First-principles data

According to r2SCAN+rVV10, Li3Te6Th2Tl [C2/m] has a number of electrons in occupied 5s states per Te atom of 1.7, an occupied Te 5s band center relative to the valence band maximum of -10.95 eV, a number of electrons in occupied 5p states per Te atom of 4.6 and an occupied Te 5p band center relative to the valence band maximum of -2.52 eV.